First-principles data

Formula	Symmetry	Functional	Elastic constant (C44) [GPa]	Elastic constant (C55) [GPa]	Elastic constant (C66) [GPa]	Elastic constant (C15) [GPa]	Elastic constant (C25) [GPa]	Elastic constant (C35) [GPa]
La2MnFe2	C2/m	DFT-r2SCAN	29.8	20.2	18.2	2.6	-3.0	8.3